According to r2SCAN molecular dynamics, the recoil ejection of SiF3 from the surface of (110) face of silicon with every top atom singly terminated by hydrogen and a subsequent HF loading of 2.4 nm⁻² (kick along the outward normal to the group SiF3 as a whole, which has 1 Si-Si bond to the surface and whose Si lies 0.95 Å below the highest atom, 1.25 nm² cell at 0 K, one trajectory after a recoil of 5.433 eV) has a potential energy change at 14.8 fs of 0.62 eV, a potential energy change at 31.3 fs of 1.49 eV, a potential energy change at 50.8 fs of 2.38 eV, a potential energy change at 73.3 fs of 3.25 eV and a potential energy change at 101.8 fs of 4.12 eV. According to r2SCAN molecular dynamics, the recoil ejection of Co from the surface of clean Co(0001) surface (kick 25° from the outward normal at a random open azimuth to the Co atom, which has 9 Co-Co bonds to the surface and is outermost, 0.63 nm² cell at 0 K, one trajectory after a recoil of 7.9 eV) has a potential energy change at 104.24 fs of 5.31 eV, a potential energy change at 131.43 fs of 5.78 eV and a potential energy change at 169.38 fs of 6.08 eV. At the r2SCAN molecular dynamics level, one impact of a neutral 25 eV Xe atom on adsorbate-free monoclinic HfO$_2$($\bar{1}$11) (incident along the normal, aimed at a point 0.1 Å from the highest Hf atom, on a line that passes 1.69 Å from O at the top and 0.10 Å from Hf 0.9 Å below the top, slab at 0 K, depths below the host's highest atom, negative above it) (remark: the total energy wasn't well conserved; one trajectory, not a mean) shows a potential energy change at 1.3 fs of -0.03 eV, a potential energy change at 11.6 fs of -0.06 eV, a potential energy change at 22.3 fs of 0.01 eV, a potential energy change at 33 fs of 0.73 eV, a potential energy change at 43.8 fs of 5.33 eV and a potential energy change at 55.7 fs of 16.31 eV. At the r2SCAN molecular dynamics level, the recoil ejection of Mo from the surface of surface obtained by adding 3.6 N atoms per nm² to bare Mo(110) (kick along the outward normal to the Mo atom, which has 10 Mo-Mo and 1 Mo-N bonds to the surface and lies 1.08 Å below the highest atom, 0.84 nm² cell at 0 K, one trajectory after a recoil of 11.49 eV) shows a potential energy change at 100.73 fs of 8.67 eV, a potential energy change at 131.6 fs of 8.99 eV, a potential energy change at 170.08 fs of 9.46 eV and a potential energy change at 226.22 fs of 9.18 eV. At the r2SCAN molecular dynamics level, one impact of a neutral 25 eV Ar atom on α-quartz SiO2(0001) with 9.7 geminal silanols per nm², after 9.7 exchanges per nm² of OH for Cl (incident along the normal, on a line that passes 1.93 Å from Cl 0.7 Å above the top and 0.54 Å from O 1.4 Å below the top, slab at 0 K, depths below the host's highest atom, negative above it) (remark: the total energy wasn't well conserved; one trajectory, not a mean) shows a potential energy change at 1.2 fs of -0.02 eV, a potential energy change at 7.1 fs of 0.03 eV, a potential energy change at 13 fs of 0.43 eV, a potential energy change at 19 fs of 1.73 eV, a potential energy change at 25.1 fs of 3.44 eV and a potential energy change at 31.4 fs of 4.99 eV. According to r2SCAN molecular dynamics, one impact of a neutral 5 eV Cl atom on structurally reorganized variant of NH$_2$- and NH-bearing amorphous Si$_3$N$_4$ (incident along the normal, on a line that passes 1.12 Å from N 4.2 Å below the top and 0.41 Å from Si 5.2 Å below the top, slab at 0 K, depths below the host's highest atom, negative above it) (remark: one trajectory, not a mean; a learned potential made the glass) has a potential energy change at 350.8 fs of 1.34 eV. At the r2SCAN molecular dynamics level, the recoil ejection of ZnF from the surface of rearranged form of amorphous InGaZnO4 with OH, then modified (added HF: 5.2 per nm²) (kick along the outward normal to the group ZnF as a whole with ligands that it shared with its neighbours, which has 3 Zn-O, 1 Zn-F and 1 F-Zn bonds to the surface and whose Zn lies 3.80 Å below the highest atom, 1.16 nm² cell at 0 K, one trajectory after a recoil of 10.98 eV) (remark: may be off, as the trajectory didn't conserve energy well; a learned potential made the glass) shows a potential energy change at 10.3 fs of 0.83 eV, a potential energy change at 22.3 fs of 2.46 eV, a potential energy change at 34.3 fs of 3.67 eV, a potential energy change at 48.05 fs of 4.65 eV, a potential energy change at 64.29 fs of 5.36 eV and a potential energy change at 80.79 fs of 5.52 eV. At the r2SCAN molecular dynamics level, the recoil ejection of Al from the surface of surface obtained by adding 1.2 O atoms per nm² to bare Al(111) (kick along the outward normal to the Al atom, which has 9 Al-Al and 1 Al-O bonds to the surface and lies 0.76 Å below the highest atom, 0.83 nm² cell at 0 K, one trajectory after a recoil of 5.224 eV) shows a potential energy change at 8.76 fs of 0.34 eV, a potential energy change at 18.08 fs of 0.65 eV, a potential energy change at 26.19 fs of 1.11 eV, a potential energy change at 36.62 fs of 1.79 eV, a potential energy change at 48.27 fs of 2.46 eV and a potential energy change at 59.4 fs of 3.05 eV. According to r2SCAN molecular dynamics, the recoil ejection of N from the surface of bare cubic TaN(100) (kick 25° from the outward normal at a random open azimuth to the N atom, which has 5 N-Ta bonds to the surface and is outermost, 0.77 nm² cell at 0 K, one trajectory after a recoil of 10.02 eV) has a potential energy change at 5.43 fs of 0.81 eV, a potential energy change at 10.38 fs of 2.24 eV, a potential energy change at 15.91 fs of 4.08 eV, a potential energy change at 23.6 fs of 5.65 eV, a potential energy change at 35.5 fs of 6.70 eV and a potential energy change at 50.67 fs of 7.16 eV. At the r2SCAN molecular dynamics level, the recoil ejection of SiF from the surface of Si$_{0.5}$Ge$_{0.5}$(100)-(2×1) with one H on each dimer atom, then H replaced by F at 0.8 per nm² (kick along the outward normal to the group SiF as a whole, which has 2 Si-Si and 1 Si-Ge bonds to the surface and whose Si lies 1.57 Å below the highest atom, 1.22 nm² cell at 0 K, one trajectory after a recoil of 8.598 eV) shows a potential energy change at 8.8 fs of 0.93 eV, a potential energy change at 19.3 fs of 2.92 eV, a potential energy change at 29.8 fs of 4.39 eV, a potential energy change at 44.8 fs of 5.30 eV, a potential energy change at 59.8 fs of 5.53 eV and a potential energy change at 77.8 fs of 6.00 eV. According to r2SCAN molecular dynamics, one impact of a neutral 50 eV Ar atom on monolayer MoS$_2$ (incident at 75° from the normal, on a line that passes 1.18 Å from S at the top and 0.63 Å from S at the top, slab at 0 K, depths below the host's highest atom, negative above it) (remark: one trajectory, not a mean) has a potential energy change at 0.8 fs of -0.02 eV, a potential energy change at 5 fs of 0.00 eV, a potential energy change at 9.2 fs of 0.02 eV, a potential energy change at 13.4 fs of 0.02 eV, a potential energy change at 17.6 fs of 0.03 eV and a potential energy change at 21.8 fs of 0.14 eV. At the r2SCAN molecular dynamics level, the recoil ejection of TiF4 from the surface of (100) surface of TiN, initially bare, where 2.8 N per nm² are each replaced by 3 F (kick along the outward normal to the group TiF4 as a whole with ligands that it shared with its neighbours, which has 1 Ti-N and 4 F-Ti bonds to the surface and whose Ti lies 0.20 Å below the highest atom, 0.71 nm² cell at 0 K, one trajectory after a recoil of 9.062 eV) shows a potential energy change at 15.37 fs of 2.17 eV, a potential energy change at 32.11 fs of 3.51 eV, a potential energy change at 51.76 fs of 4.90 eV, a potential energy change at 74.22 fs of 5.35 eV, a potential energy change at 96.67 fs of 5.35 eV and a potential energy change at 120.72 fs of 4.79 eV. According to r2SCAN molecular dynamics, one impact of a neutral 25 eV Ar atom on Cl/W(110) with 7.1 Cl per nm² added to the bare surface (incident along the normal, on a line that passes 1.48 Å from Cl 1.9 Å above the top and 0.57 Å from W at the top, slab at 0 K, depths below the host's highest atom, negative above it) (remark: one trajectory, not a mean) has a potential energy change at 1.2 fs of -0.02 eV, a potential energy change at 7.1 fs of 0.06 eV, a potential energy change at 13 fs of 0.77 eV, a potential energy change at 19.2 fs of 3.70 eV, a potential energy change at 26 fs of 7.64 eV and a potential energy change at 34.1 fs of 7.73 eV. According to r2SCAN molecular dynamics, the recoil ejection of Rh from the surface of clean Rh(111) surface (kick along the outward normal to the Rh atom, which has 9 Rh-Rh bonds to the surface and is outermost, 0.75 nm² cell at 0 K, one trajectory after a recoil of 7.48 eV) has a potential energy change at 15 fs of 0.64 eV, a potential energy change at 30.61 fs of 1.65 eV, a potential energy change at 44.8 fs of 2.55 eV, a potential energy change at 64.11 fs of 3.80 eV, a potential energy change at 83.07 fs of 4.81 eV and a potential energy change at 110.9 fs of 5.83 eV. At the r2SCAN molecular dynamics level, the recoil ejection of AlF from the surface of rearranged form of amorphous Al2O3 with OH, then modified (OH replaced by F: 5.4 per nm²) (kick along the outward normal to the group AlF as a whole with ligands that it shared with its neighbours, which has 3 Al-O and 1 F-Al bonds to the surface and whose Al lies 2.24 Å below the highest atom, 1.11 nm² cell at 0 K, one trajectory after a recoil of 21.57 eV) (remark: a learned potential made the glass) shows a potential energy change at 52.05 fs of 12.35 eV and a potential energy change at 75.19 fs of 13.92 eV. According to r2SCAN molecular dynamics, the recoil ejection of NH from the surface of GaN(10$\bar{1}$0) terminated by one OH per surface Ga atom and one H per surface N atom (kick along the outward normal to the group NH as a whole, which has 3 N-Ga bonds to the surface and whose N lies 2.22 Å below the highest atom, 0.99 nm² cell at 0 K, one trajectory after a recoil of 8.318 eV) has a potential energy change at 108.05 fs of 7.14 eV, a potential energy change at 131.03 fs of 6.67 eV, a potential energy change at 149.52 fs of 6.59 eV, a potential energy change at 168.84 fs of 6.80 eV and a potential energy change at 187.89 fs of 6.94 eV. According to r2SCAN molecular dynamics, one impact of a neutral 5 eV Cl atom on free monolayer of h-BN (incident along the normal, on a line that passes 0.71 Å from B at the top and 0.73 Å from N at the top, slab at 0 K, depths below the host's highest atom, negative above it) (remark: one trajectory, not a mean) has a potential energy change at 1.3 fs of -0.27 eV, a potential energy change at 13 fs of -0.40 eV, a potential energy change at 24.7 fs of -0.08 eV, a potential energy change at 40.2 fs of 2.70 eV, a potential energy change at 82.1 fs of 1.72 eV and a potential energy change at 124 fs of 2.13 eV.